Simulation summary

LiCuAg2ZrSe4 [P-42m]
functional: WC
remark: doubtful: it includes the strain energy of another functional's geometry
mixing energy relative to LiAg$_{3}$ZrSe$_{4}$ and LiCu$_{3}$ZrSe$_{4}$ in the P$\bar{4}$3m structure: -19.20 meV/atom

LiCu2AgZrSe4 [P-42m]
functional: HSE06
remark: doubtful: the cell and its end members may not have kept one structure
mixing energy relative to LiAg$_{3}$ZrSe$_{4}$ and LiCu$_{3}$ZrSe$_{4}$ in the P$\bar{4}$3m structure: -9.056 meV/atom